Computed values

[DFT-PBEsol] LaYNiCu(110) surface (F-43m, no. 216), thickness t = 9.8 Å: specific surface energy = 0.87 J/m^2